formula, symmetry, method, result
VSTe, "P-6m2, No. 187", HSE06+D3(BJ), mean atomic volume 19.6 Å3/atom
Hg2Pb5S6Se, "Imm2, No. 44", AM05, electron band mass 0.81 mₑ